DFT results

HSE06 run on Ag₂PbBr₄ in C2/m, #12, under biaxial strain of -0.75% in the (010) plane (remark: without LO-TO splitting) finished: ω_max(Γ) = 152 1/cm
LDA run on hexagonal InGaO₃, under biaxial strain of +1.6% in the (11-20) plane finished: calculated min. direct gap = 1.589 eV; vs expt.: unstrained InGaO3 (β-Ga2O3 type, C2/m): band gap = 3.3 eV (approximate)